First-principles data

formula & system & method & remark & O 1s binding energy shift without final-state effects, relative to the O average in the defect-free film [eV] & initial-state O 1s core-level binding energy shift relative to the same atom in the defect-free structure [eV] \\
\hline
underdense amorphous InGaZnO$_{4}$ of density 4.75 g/cm³ & O atom (bonded to 2 Ga and 1 Zn; 3.71 Å from the defect) at interstitial H (charge -1; as H on metal; nearest metals In at 1.7 Å, In at 3.0 Å, Ga at 3.2 Å, In at 3.3 Å and Zn at 3.6 Å) & r²SCAN & not checked against measurements; a learned potential made the glass; usually not the lowest form at this charge; without the cell's charged background, about 0.2 eV higher per unit of positive charge; with the core hole its sign may differ & 0.21 & -0.05 \\